DFT results

formula	space group	case	theory	remark	result
AuIn3	Pmmn	-	DFT (PBEsol)	-	formation energy -0.1 eV/atom
Sc2GeSe4	R3m	neutral antisite Ge on the Se sublattice (site 2 of 4), 28-atom cell, from the pure elements	MACE-MPA-0 (machine-learned potential)	doubtful: it includes the strain energy of another functional's geometry	formation energy 3.4 eV
AlIn3NP3	Cm	-	DFT (PBEsol)	-	volume 22 Å³/atom
NbTi3Ge5Si3	P2	neutral antisite Nb on the Ge sublattice (next to 8 Ge, 2 Nb, 1 Si and 3 Ti), 36-atom cell	DFT (r2SCAN)	-	mean outward shift of the defect site's first shell of neighbours -0.012 Å; largest shift of a host atom 0.142 Å
Bi3Zn2Ba4Sb	Cm	-	PET-OMat-S (machine-learned potential)	-	volume 39 Å³/atom
TiAuZn2	F-43m	(110) surface, 11.0 Å film	DFT (r2SCAN)	-	work function 4.5 eV
Fe3Al2B2	Cmmm	-	HSE12	-	theoretical band gap 0.0 eV
1T-platinum diselenide	-	Bi-on-Pt substitution, 1 in 9	r²SCAN-L	doubtful: it includes the strain energy of another functional's geometry	substitution energy 1.0 eV
AlInSe2	C2/c	(001) slab, 7.4 Å film	PET-OMat-S (machine-learned potential)	-	surface energy 0.4 J/m2
Cr2As	P4/nmm	(001) slab, 18.7 Å film	TASK	doubtful	density of states within about 0.2 eV of the Fermi level 0.682 states/eV per atom; spin polarisation near the Fermi level 51.60 %; largest spin moment on one atom 3.615 μB
Al2MoZr3N2	P3m1	(11-20) slab, 7.9 Å film	hybrid DFT (HSE06)	-	theoretical band gap 0.0 eV
double perovskite NbLa2LiO6	-	(010) slab, 5.8 Å film	HISS	doubtful: it includes the strain energy of another functional's geometry	surface energy 1.1 J/m2
Hf2MgC	R-3m	(11-20) slab, 8.1 Å film	DFT (PBEsol)	-	density of states within about 0.2 eV of the Fermi level 0.800 states/eV per atom
L12 Pd3Y	-	(111) slab, 11.7 Å film	MS1	doubtful: it includes the strain energy of another functional's geometry	surface energy 1.5 J/m2
BiRh2La5	Fmmm	-	DFT (r2SCAN)	-	lattice constant a 11.60 Å; lattice constant b 11.60 Å; lattice constant c 14.08 Å
SiSbSe3	R-3	isolated sheet, 1 layer	rVV10	-	cleavage energy 0.3 J/m2